[PBEsol+DMFT at 1200 K] FeTi2VO7 (P-1), double counting: following, kelvin: 1200: magnetic-ion character at the poorer band edge in DMFT, set to 0 if gapless or if a wide band determines the gap = 73 %
[PBEsol+DMFT at 600 K] PrMn2As3O12 (P3), double counting: following, kelvin: 600 (remark: 4f levels left out): magnetic-ion character at the poorer band edge in DMFT, set to 0 if gapless or if a wide band determines the gap = 2 %
[PBEsol+DMFT at 600 K] Ca2MnTaO6 (P2_1/m): magnetic-ion character at the poorer band edge in DMFT, set to 0 if gapless or if a wide band determines the gap = 61 %, mean long-time local moment on manganese in dynamical mean-field theory = 3.9 μ_B
[PBEsol+DMFT at 600 K with a fixed double counting] Fe4BeP (I422), double counting: fixed, kelvin: 600: magnetic-ion character at the poorer band edge in DMFT, set to 0 if gapless or if a wide band determines the gap = 0.0 %
[PBEsol+DMFT at 600 K] SrCoO2 (Pnma), double counting: following, kelvin: 600: magnetic-ion character at the poorer band edge in DMFT, set to 0 if gapless or if a wide band determines the gap = 0.0 %, mean long-time local moment on cobalt in dynamical mean-field theory = 2.8 μ_B
[PBEsol+DMFT at 600 K with a fixed double counting] Ti2MnCu (P4/mmm), double counting: fixed, kelvin: 600: magnetic-ion character at the poorer band edge in DMFT, set to 0 if gapless or if a wide band determines the gap = 0.0 %, mean long-time local moment on manganese in dynamical mean-field theory = 0.1 μ_B
[PBEsol+DMFT at 600 K with no U on the anions] NaCo2O4 (Pmmn), double counting: following, kelvin: 600: magnetic-ion character at the poorer band edge in DMFT, set to 0 if gapless or if a wide band determines the gap = 0.0 %
[PBEsol+DMFT at 600 K] Ba2TiMoO6 (P4/mmm), double counting: following, kelvin: 600: magnetic-ion character at the poorer band edge in DMFT, set to 0 if gapless or if a wide band determines the gap = 0.0 %
[PBEsol+DMFT at 600 K] Li3FeN2 (Ibam), double counting: following, kelvin: 600: magnetic-ion character at the poorer band edge in DMFT, set to 0 if gapless or if a wide band determines the gap = 42 %, mean long-time local moment on iron in dynamical mean-field theory = 4.2 μ_B
[PBEsol+DMFT at 600 K with a fixed double counting] Co6PdPt (Fm-3m), double counting: fixed, kelvin: 600: magnetic-ion character at the poorer band edge in DMFT, set to 0 if gapless or if a wide band determines the gap = 0.0 %
[PBEsol+DMFT at 600 K with a fixed double counting] Mn3Cu3SiAs2 (P-62m), double counting: fixed, kelvin: 600: magnetic-ion character at the poorer band edge in DMFT, set to 0 if gapless or if a wide band determines the gap = 0.0 %
[PBEsol+DMFT at 600 K] LaCrO3 (Pnma), double counting: following, kelvin: 600: magnetic-ion character at the poorer band edge in DMFT, set to 0 if gapless or if a wide band determines the gap = 76 %